First-principles data

bare rutile SnO2(110), ordered monolayer of the carboxylic acid C12H22O2 (R-COOH → RCOO* + H*, R = undec-10-enyl, H* on a surface anion), 4.66 molecules per nm², 2 per cell by optB88-vdW on rev-vdW-DF2 geometries (remark: this kind of calculation missed its lab check; sensitive to the slab's thickness; such changes were mostly too negative; not every molecule is bonded to the surface; protons moved, so the layer isn't quite the equation's product) => ΔΦ (vacuum level shift, no band bending) -1.78 eV